## NbSe2 in Cm, No. 8, Sb_{Se} (site 2 of 2), 1 in 24
rVV10 results
remark: doubtful: the cells may differ in a second way, such as a distortion that only some of them made, so their differences needn't come from the stated change
D(E) averaged from about 0.4 eV below to about 0.4 eV above EF: 0.721 states/eV per atom